* BaBiP2Pd4 (P4/mmm, #123): r2SCAN absorption of a small sphere in water (400 to 700 nm) 26 μm²/μm³, absorption of a small sphere in water (700 to 1350 nm) 6.6 μm²/μm³
* Ag4CaIn6 (I-42m, #121): r2SCAN absorption of a small sphere in water (400 to 700 nm) 13 μm²/μm³, absorption of a small sphere in water (700 to 1350 nm) 3.0 μm²/μm³
* Pd6CuAl (P4/mmm): r2SCAN absorption of a small sphere in water (400 to 700 nm) 19 μm²/μm³, absorption of a small sphere in water (700 to 1350 nm) 4.3 μm²/μm³
* NpOs2 (Fd-3m, #227): r2SCAN absorption of a small sphere in water (400 to 700 nm) 10 μm²/μm³, absorption of a small sphere in water (700 to 1350 nm) 2.5 μm²/μm³
* GaSn2Zr6 (P-62m, #189): r2SCAN absorption of a small sphere in water (400 to 700 nm) 15 μm²/μm³, absorption of a small sphere in water (700 to 1350 nm) 3.9 μm²/μm³
* AgHfNZr2 (P4/mmm, #123): r2SCAN absorption of a small sphere in water (400 to 700 nm) 13 μm²/μm³, absorption of a small sphere in water (700 to 1350 nm) 5.3 μm²/μm³
* Bi2Pd3Sr (C2/m, #12): r2SCAN absorption of a small sphere in water (400 to 700 nm) 20 μm²/μm³, absorption of a small sphere in water (700 to 1350 nm) 7.0 μm²/μm³
* As4HfY3 (Cmmm, #65): r2SCAN absorption of a small sphere in water (400 to 700 nm) 11 μm²/μm³, absorption of a small sphere in water (700 to 1350 nm) 8.5 μm²/μm³